formula  space group  system  theory  remark  result
TaZr$_3$N$_2$(010) surface  #63  11.0 Å film  DFT (PBEsol)  -  work function 3.65 eV
V2W  P-3m1  (10-10) surface, 14.7 Å film  HSE06 hybrid DFT  -  calculated E$_{gap}$ 0.00 eV
Ir$_9$ZrHf$_2$  #123  -  r2SCAN meta-GGA  -  lattice parameter a 3.947 Å; c 11.84 Å
Zn$_7$S$_4$Se$_3$  #8  neutral Se vacancy defect (VSe) (site 3 of 3), 28-atom cell  HSE06 hybrid DFT  -  calculated widest gap in the density of states around E$_F$ 2.154 eV; calculated electronic gap between occupied and empty levels 2.154 eV
AuK$_2$Br$_4$  #123  substitutional Ca on the K site (CaK), 1 in 8  WC  -  D(E) averaged from about 0.4 eV below to about 0.4 eV above E$_F$ 0.277 states/eV per atom
Mg$_2$Sr$_3$Ba$_3$(010) surface  #71  8.9 Å film  HSE06 hybrid DFT  -  calculated E$_{gap}$ 0.00 eV
MoHf$_4$C$_5$  #166  neutral C self-interstitial (C$_{\mathrm{i}}$), 30-atom cell, from the pure elements  r2SCAN+SOC  doubtful: it includes the strain energy of another functional's geometry  formation energy 4.43 eV
AlCu$_6$La$_2$  #164  -  r2SCAN meta-GGA  -  density 7.274 g/cm³; average nearest-neighbor distance 2.619 Å; lattice parameter a 5.525 Å; c 5.924 Å; nearest-neighbor distance averaged over Cu atoms 2.497 Å
Pu$_2$O$_2$ICl  #99  -  HSE06 hybrid DFT  -  magnetic moment 1.67 Bohr magnetons per atom
Ga$_4$InCd$_3$Zn$_4$  #107  -  r2SCAN meta-GGA  -  density 7.295 g/cm³; average nearest-neighbor distance 2.661 Å; lattice parameter a 5.614 Å; c 14.34 Å; average nearest-neighbor distance around In (CN = 5) 2.914 Å; average nearest-neighbor distance around Cd (CN = 5) 2.920 Å
B2 AlRu  -  substitutional Sb on the Al site (SbAl), 6.25% Sb  DFT (PBEsol)  -  D(E) averaged from about 0.4 eV below to about 0.4 eV above E$_F$ 0.713 states/eV per atom
Al$_5$AuIrLa  #44  -  PET-OMAD-S (machine-learned potential)  -  G$_{Hill}$ 44.38 GPa; Hill-averaged Young's modulus 115.5 GPa; ν$_H$ 0.302; aggregate compressional wave velocity V$_P$ 4.588 km/s; shear sound speed (polycrystalline) 2.445 km/s; θ$_D$ from the mean sound velocity 307.3 K
TaNb3O8  Immm  (001) surface, 3.5 Å film  HSE06 hybrid DFT  -  D(E) averaged from about 0.2 eV below to about 0.2 eV above E$_F$ 0.296 states/eV per atom
RhMnCaP$_2$(100) surface  #119  7.9 Å film  DFT-LDA  doubtful: it includes the strain energy of another functional's geometry  γ$_{surf}$ 1.95 J m⁻²
Ba3CaFe2O9  P-3m1  neutral Fe vacancy, 30-atom cell, from the pure elements  r2SCAN+rVV10  -  formation energy 10.64 eV
Sc$_2$BaS$_3$(11$\bar{2}$0) surface  #164  9.5 Å film  optB88-vdW  -  D(E) averaged from about 0.2 eV below to about 0.2 eV above E$_F$ 0.656 states/eV per atom
Pb$_7$SnPd$_7$  #6  -  r2SCAN meta-GGA  -  density 11.64 g/cm³; average nearest-neighbor distance 2.805 Å; lattice parameter a 5.752 Å; cell parameter along the b axis 4.360 Å; c 13.40 Å; β (conventional cell) 100.8 degrees
Sn$_3$Si$_4$C$_3$  #1  substitutional Ge on the C site (GeC) (site 3 of 3), 1 in 9  PET-OMAD-S (machine-learned potential)  -  substitution energy E$_{sub}$ -0.29 eV
Pt$_2$IrMn  #123  neutral Mn-on-Pt antisite defect (MnPt), 32-atom cell, from the pure elements  HSE06 hybrid DFT  doubtful: it includes the strain energy of another functional's geometry  formation energy -0.31 eV
NbBe$_3$  #166  substitutional W on the Nb site (WNb) (16-fold site), 1 in 12  LAK  doubtful: it includes the strain energy of another functional's geometry  substitution energy E$_{sub}$ -0.09 eV
MgLa2PtO6  P21/c  -  MACE-MPA-0 (machine-learned potential)  -  G$_{Hill}$ 59.61 GPa; Hill-averaged Young's modulus 156.6 GPa; ν$_H$ 0.313; aggregate compressional wave velocity V$_P$ 5.350 km/s; shear sound speed (polycrystalline) 2.791 km/s; θ$_D$ from the mean sound velocity 396.7 K
AlCsC$_2$O$_6$  #148  neutral interstitial Ar (Ar$_{\mathrm{i}}$), 40-atom cell, from the pure elements  r2SCAN meta-GGA  -  formation energy 1.62 eV
Ti2WRh  -  (110) film, about 9 Å thick, with Hf for the outermost Ti  PBEsol+DMFT  -  long-time d-shell moment in the paramagnet (maximum over sites) 0.074 μ_B; largest instantaneous d-electron local moment 1.569 μ_B; m*/m$_{band}$ 1.038
WO$_3$  #113  neutral interstitial Li (Li$_{\mathrm{i}}$), 32-atom cell  r2SCAN meta-GGA  -  largest displacement magnitude among host-lattice atoms 0.190 Å
α-PbO$_2$  #60  substitutional Li on the Pb site (LiPb), 1 in 8  r2SCAN meta-GGA  -  total spin moment per cell 3.031 μ_B; largest on-site spin moment 0.818 μ_B
Cu$_7$Pd$_3$(100) surface  #12  12.9 Å film  DFT (PBEsol)  -  γ$_{surf}$ 1.95 J m⁻²
InPd$_2$Ti$_2$  -  thin (100)-oriented layer, about 11 Å thick (on the ordered crystal's own axes), with Pt for the outermost Pd  r2SCAN meta-GGA  -  spin polarization near the Fermi level 19.15 %; largest on-site spin moment 1.065 μ_B
AgCrTi$_2$(110) surface  #123  4.3 Å film  MS0  -  D(E) averaged from about 0.2 eV below to about 0.2 eV above E$_F$ 1.105 states/eV per atom
HfMnF$_6$  #148  substitutional Nb on the Hf site (NbHf), 1 in 4  r2SCAN meta-GGA  doubtful: the cells may differ in a second way, such as a distortion that only some of them made, so their differences needn't come from the stated change  lattice parameter a 5.591 Å; c 14.12 Å; lattice volume change on a per-atom basis -7.496 %
Pd$_2$GdSi(100) surface  #62  7.3 Å film  HSE06 hybrid DFT  -  work function 4.47 eV
RhSc$_3$  #62  -  vdW-DF2  doubtful: it includes the strain energy of another functional's geometry  E$_{form}$ -0.58 eV/atom
G-phase Al$_{16}$Co$_7$Ti$_6$  -  -  DFT (PBEsol)  -  lattice parameter a 11.66 Å